When *SiCl(CH3)3 → *Si(CH3)3 + *Cl over W(110) is calculated with rev-vdW-DF2 (remark: this method missed its lab check), the intrinsic activation energy of the surface step, from the adsorbed reactant is 0.44 eV and the apparent activation energy relative to the gas-phase reactant is -0.22 eV.
When the reaction SiCl2OCH(CH2N(CH3)2)(CH3)* → dmap* + SiCl2* on Si-terminated NiSi2(111) (dmap: 1-dimethylamino-2-propoxide) is calculated with rev-vdW-DF2 (remark: this method missed its lab check), the intrinsic activation energy of the surface step, from the adsorbed reactant is 0.60 eV.
We ran r²SCAN+rVV10//rev-vdW-DF2 on the reaction Rh(CH2CHCHCH2)(Cp)* → Rh(CH2CHCCH2)(Cp)* + H* on Rh(211) precovered with 11.2 H per nm² (cell cross-section 1.78 nm^2) (remark: the same calculation in rev-vdW-DF2 missed its lab check on clean surfaces' barriers; the slab's lower magnetic state isn't used) and found that its intrinsic activation energy of the surface step, from the adsorbed reactant is 0.53 eV and its apparent activation energy relative to the gas-phase reactant is -2.93 eV.
We ran r²SCAN+rVV10//rev-vdW-DF2 on loss of one H atom from adsorbed SiHF3 to the surface, forming SiF3* and H*, on Si-terminated WSi2(112) in the tetragonal phase (remark: the same calculation in rev-vdW-DF2 missed its lab check) and found that its intrinsic activation energy of the surface step, from the adsorbed reactant is 0.63 eV and its apparent activation energy relative to the gas-phase reactant is 0.36 eV.
When *Ti(CH3)F3 → *TiF3 + *CH3 on the Al-terminated (110) facet of Al3Ti is calculated with rev-vdW-DF2 (remark: this method missed its lab check), the intrinsic activation energy of the surface step, from the adsorbed reactant is 0.93 eV.
When *CH4 → *CH3 + *H on theta-CuAl2(001) (Al-terminated) is calculated with optB88-vdW//rev-vdW-DF2 (remark: the same calculation in rev-vdW-DF2 missed its lab check), the intrinsic activation energy of the surface step, from the adsorbed reactant is 1.49 eV and the apparent activation energy relative to the gas-phase reactant is 1.33 eV.
We ran rev-vdW-DF2 on the reaction RuO4* → RuO3* + O* on Al-terminated RuAl(100) precovered with 22.3 Ru per nm² (1.07 nm² cell) (remark: this method missed its lab check on clean surfaces' barriers; the program warned about an electronic state; it may split as it lands; the surface itself rearranges; the layer rearranges into a lower form than its reference; the layer is metastable) and found that its intrinsic activation energy of the surface step, from the adsorbed reactant is 0.87 eV.
When the reaction Ti(N(CH3)2)2(NH2)Cl* → Ti(N(CH3)2)2Cl* + NH2* on N/Ti-terminated TiN(100) is calculated with RPBE//rev-vdW-DF2, the intrinsic activation energy of the surface step, from the adsorbed reactant is 1.46 eV.
We ran rev-vdW-DF2 on Al(CH3)ClF* ⟶ Al(CH3)F* + Cl* at the Al-terminated (110) facet of γ-phase TiAl (remark: this method missed its lab check) and found that its intrinsic activation energy of the surface step, from the adsorbed reactant is 0.25 eV and its apparent activation energy relative to the gas-phase reactant is -1.56 eV.
We ran r²SCAN+rVV10//rev-vdW-DF2 on Rh(CH2CHCH2)(CH2CCH2)* → Rh(CH2CHCH2)* + CH2CCH2* over the Si-terminated (011) facet of RhSi (MnP-type structure, b < a < c) (remark: the same calculation in rev-vdW-DF2 missed its lab check) and found that its intrinsic activation energy of the surface step, from the adsorbed reactant is 0.91 eV.
When the migration of CH3CH(CH2)CH3 from adsorbed Al(CH3CH(CH2)CH3)(acac) onto the Al/Ni-terminated NiAl(110) surface to leave adsorbed Al(acac) (acac: acetylacetonate) is calculated with optB88-vdW//rev-vdW-DF2 (remark: the same calculation in rev-vdW-DF2 missed its lab check), the intrinsic activation energy of the surface step, from the adsorbed reactant is 0.98 eV.
When the reaction Mo(NH3)I* → MoI* + NH3* on Mo/N-terminated β-Mo2N(001) is calculated with optB88-vdW//rev-vdW-DF2 (remark: the same calculation in rev-vdW-DF2 missed its lab check), the intrinsic activation energy of the surface step, from the adsorbed reactant is 0.79 eV.